CaCuAg (P-6m2) by r2SCAN -> cell volume per atom 21.4 Å³ per atom
La₂(HPO₃)₃·H₂O (C2/c, No. 15) by r2SCAN -> cell volume per atom 12.2 Å³ per atom
La₃Ni₇Ga₂ (R3̄m, No. 166) by r2SCAN -> cell volume per atom 16.0 Å³ per atom
C₁₁H₁₁ClNO₅Re (Pc, No. 7) by r2SCAN+rVV10 -> cell volume per atom 10.7 Å³ per atom